When a Mn_Mo center in ordered TaW₀.₅Mo₀.₅ (Fm3̄m) (1 in 8) is calculated with rSCAN, the electronic density of states near the Fermi level (within about 0.4 eV) is 0.707 states/eV per atom.